formula & symmetry & theory & remark & hole mass (harmonic mean over directions) [m_e] \\
\hline
CaO$_6$SrZr$_2$ & P4/mmm, tetragonal & GGA-PBEsol & doubtful & 1.239 \\